DFT results

Calculations on an extra Li atom in hydrogenated amorphous silicon carbide (SiC:H) with 42% H (charge +1, mean over cells' lowest sites) with r²SCAN (remark: this method missed its lab check; the glass is a bond-switching model) yield a distance from Li to its nearest atom of 1.89 Å.
With r²SCAN, we obtain for an extra Li atom in amorphous Y2Si2O7 (charge +1, mean over cells' lowest sites) (remark: this method missed its lab check; a learned potential made the glass) a distance from Li to its nearest atom of 1.87 Å.